Computed values

Compound & Symmetry & Case & Method & Remark & Result \\
\hline
Ca3Pd2Ag & P4/mmm, No. 123 & substitutional Au on the Ag site (Au_Ag), site fraction 1/4 & HISS & - & density of electronic states g(E) within roughly 0.4 eV on either side of the Fermi level 0.316 states/eV per atom \\
2H-NbSe2 & P63/mmc & O substituting for Se, 1 in 16 & PBEsol+DMFT & - & largest paramagnetic-state d-shell local moment at long times 0.306 μ_B; maximum equal-time d-shell moment 1.712 μ_B \\
V7W6(10-11) surface & R-3m, No. 166 & slab thickness = 4.2 Å & r²SCAN & - & surface energy γ 3.21 J/m^2 \\
Fe4CoPd2Ni & I4/mmm, No. 139 & - & PBEsol+DMFT & - & largest paramagnetic-state d-shell local moment at long times 2.387 μ_B; maximum equal-time d-shell moment 2.676 μ_B \\
HfTi2Si2 & P4/mbm & - & r²SCAN+SOC & doubtful: it includes the strain energy of another functional's geometry & formation energy -0.79 eV/atom \\
ZnAlSbTe & R3m, No. 160 & - & PET-OMAD-S (machine-learned potential) & - & c44 24.12 GPa; Poisson's ratio (Hill) 0.269; polycrystalline longitudinal sound velocity 4.133 km s⁻¹; polycrystalline transverse sound velocity 2.324 km s⁻¹; θD from the mean sound velocity 251.8 K \\
Sr4Zr4O11 & P1 & neutral Sr vacancy (site 1 of 4), 38-atom cell, from the pure elements & GGA-PBEsol & - & defect formation enthalpy ΔHf 2.28 eV \\
Rh2Pt4In5Sn3 & Pm, No. 6 & - & optB88-vdW & - & density of electronic states g(E) within roughly 0.4 eV on either side of the Fermi level 0.464 states/eV per atom \\